DFT results

Ga vacancy near the interface between HfO₂ and GaN(0001), 1.6 Å into GaN from interface 2, N-polarity (0001̄) face of GaN touching HfO₂, 4 bonds to N
functional: HSE06
remark: one site in one model
total spin moment in charge state -1: 0.00 Bohr magnetons
d(N–N), shortest across the vacancy in the -1 charge state: 1.44 angstrom

non-crystalline In–Ga–Zn oxide with [In]:[Ga]:[Zn] = 2:1:3, O atom (bonded to 2 In and 2 Zn; 3.10 Å from the defect) at an O vacancy holding one H (charge +1; as H on metal; the missing O was bonded to 1 Ga and 3 Zn; nearest metals Zn at 1.8 Å, Zn at 2.0 Å, Zn at 2.3 Å, Ga at 2.9 Å and Zn at 3.4 Å)
functional: r²SCAN
remark: such values missed their lab check; a learned potential made the glass
C_Q(¹⁷O): 3.11 MHz
asymmetry ηQ of the quadrupole coupling tensor: 0.69

monoclinic ZrO2 [P21/c], Si on Zr's site next to Ti on Zr's site, charge -1, spin 1/2, about C1 symmetry, nucleus: Zr with 7 O at 2.07 to 2.25 Å, 3.37 Å from the atom with the most spin
functional: HSE06
remark: hardly checked against measurements for such a metal; the isotropic part is numerically unsure by about 3 MHz; the isotropic part lacks core polarization
zirconium-91 principal hyperfine coupling (smallest in magnitude): -2.90 MHz
⁹¹Zr principal hyperfine coupling constant of intermediate magnitude: -3.36 MHz
⁹¹Zr principal hyperfine coupling constant of largest magnitude: -3.81 MHz

an O vacancy with added H near the interface of Al2O3 on As-terminated In0.5Ga0.5As(001), 2.8 Å into the amorphous Al2O3 from interface 1, the upper As-terminated (001) face of In0.5Ga0.5As against Al2O3
functional: HSE06
remark: one site in one model
total spin moment in charge state +1: 0.00 Bohr magnetons
nearest-neighbor distance of the H atom, to Al, charge state +1: 1.792 angstrom
Q(H) from IAO analysis, charge state +1: -0.25 e

nickel disilicide [Fm3̄m], vacancy-mediated Zn diffusion, Si-site species + V_Si pair, chemical-potential range cut off by elemental precipitation or spontaneous vacancies, stability against other compounds not imposed
functional: RPBE on r2SCAN geometries
remark: the same calculation in r2SCAN missed its lab check; an upper bound; diffusion in real samples may be far faster
diffusion activation energy at the equilibrium vacancy concentration under Ni-rich conditions: 1.52 eV
diffusion activation energy at the equilibrium vacancy concentration under Si-rich conditions: 1.99 eV

the reaction HCOOH* → HCO* + OH* on Mo(321) precovered with 6.3 Br per nm², 1.11 nm² cell
functional: optB88-vdW//rev-vdW-DF2
remark: the same calculation in rev-vdW-DF2 missed its lab check on clean surfaces' barriers
reaction barrier measured from the adsorbed reactant: 0.22 eV
reverse barrier height, Eb,rev, from products at infinite separation on the surface: 1.79 eV
transition-state destabilisation relative to the clean surface, both energies referenced to the gas (positive = less stable): 0.89 eV

InP [F-43m], ordered alloy with Ge on 1 of 8 In sites, neutral In7GeP8 cell of symmetry F-43m, in shear on (111) along [11-2], other stresses relaxed
functional: HSE06 on r2SCAN geometries
remark: not checked against measurements; earlier instabilities weren't tested
theoretical strength in shear τth (estimated at the strain of the r²SCAN stress peak): 4.16 GPa

O_i point defect near the interface of a-Al₂O₃ on a-SiO₂, within amorphous Al₂O₃, 0.9 Å off interface 2, attached to 4 Al in charge state q = +2, to 4 Al in charge state q = -2
functional: HISS
remark: one site in one model; a metastable level in HSE06; the glass itself may hold the carrier; the defect moves or rebonds away from this site; not converged with the cell's size; the same calculation in HSE06 missed its lab check
(+1/0) charge transition level above the a-Al₂O₃ VBM: 0.66 eV

aqueous [As(H₂PO₄)₂(OH)₄]⁻ ion, octahedral, singlet, ligand bound by 2 phosphoryl O, protonated at phosphoryl O ×4; ligand, in any protonation state: phosphate
functional: B3LYP-D4/C-PCM with no outer waters
maximum harmonic vibrational wavenumber: 3771 1/cm

additional Ir atom in carbon-doped oxide (SiCOH) with one methyl per Si atom, charge q = +1, average of all cells
functional: PBEsol on r2SCAN geometries
remark: not checked against measurements; the glass is a bond-switching model; a saddle is unconfirmed; a lower path may be missing
migration barrier over 10 Å from the lowest-energy site: 2.60 eV

pre-reactive complex for the protonolysis reaction Rh(NH₂)₂F₄ + NH₃ → Rh(NH₂)₃F₃ + HF in the gas phase, quartet electronic state
functional: ωB97X-D3(BJ)
rhodium–fluorine distance for the bond that the reaction cleaves: 1.98 angstrom
bond order (Mayer) of the Rh–F bond broken on going from reactants to products: 0.51
hydrogen–nitrogen distance for the bond that the reaction cleaves: 1.05 angstrom
bond order (Mayer) of the H–N bond broken on going from reactants to products: 0.88
rhodium–nitrogen distance for the bond that the reaction forms: 3.04 angstrom
Mayer bond order of the Rh–N bond formed in the reaction: 0.04

reaction CH3* → CH2* + H* on Si-terminated Mo3Si(110) precovered with 7.4 CH3 per nm², 1.35 nm² of surface per periodic cell
functional: RPBE//rev-vdW-DF2
remark: the layer has a lower arrangement that the search missed; the barrier may be too high, as the path starts above the reactants' lowest state
reaction barrier measured from the adsorbed reactant: 1.13 eV
transition-state destabilisation relative to the clean surface, both energies referenced to the gas (positive = less stable): 1.30 eV

a-InGaO (In:Ga = 2:1), Ga atom (bonded to 4 O; 2.54 Å from the defect) at interstitial H (charge -1; as H on metal; nearest metals In at 1.8 Å, In at 2.3 Å, Ga at 2.5 Å, In at 3.2 Å and Ga at 3.5 Å)
functional: r²SCAN
remark: such values missed their lab check; a learned potential made the glass; usually not the lowest form at this charge
C_Q(⁷¹Ga): 18.8 MHz
asymmetry ηQ of the quadrupole coupling tensor: 0.10

gas-phase ligand-exchange reaction BBr₃ + SiH₂Cl₂ → BHBr₂ + SiHBrCl₂
functional: ωB97M-V//ωB97X-D3(BJ)
Eckart κ(T) for the highest transition state at T = 100 °C: 1
Eckart κ(T) for the highest transition state at T = 200 °C: 1
Eckart κ(T) for the highest transition state at T = 300 °C: 1
Eckart κ(T) for the highest transition state at T = 400 °C: 1

Ir_5 on Si(111):CH₃, one CH₃ per outermost Si atom, most favorable adsorption geometry found, cluster unreacted with the surface
functional: rev-vdW-DF2
remark: the same calculation in r2SCAN+rVV10 missed its lab check; may include a change of the surface itself; an atom lies within the surface; a much lower form counts as reacted only by a slightly stretched bond; includes the cost of raising sunken adatoms to the surface; rests on an intact structure that is metastable against reacting with the surface
cluster binding energy per atom vs. separated adatoms on the surface (positive = bound): -1.55 eV
E_(N−1) + E1 − EN (adsorbed clusters and isolated adatom): -0.81 eV

heavily zinc-doped 3C-SiC (F-43m, doping concentration 1.5×10²¹ cm⁻³, 3.12% Si-site substitution), periodically doped with neutral impurities, r2SCAN cell parameters from before doping, excluding SOC
functional: r²SCAN
remark: not checked against measurements; its carriers are neither clearly free nor bound; the valence band edge is ill-defined
calculated centroid of the lowest minority-spin in-gap impurity band above the VBM: 0.12 eV
calculated bottom of the lowest in-gap impurity band (minority spin) above the VBM: -0.09 eV
calculated top of the lowest minority-spin impurity band in the gap above the valence band edge: 0.60 eV
electron occupation of the lowest spin-down (minority) impurity band in the gap: 92 %
fraction on Zn of the lowest minority-spin impurity band in the gap: 18 %
projection of the lowest minority-spin in-gap impurity band onto the atoms adjacent to Zn: 41 %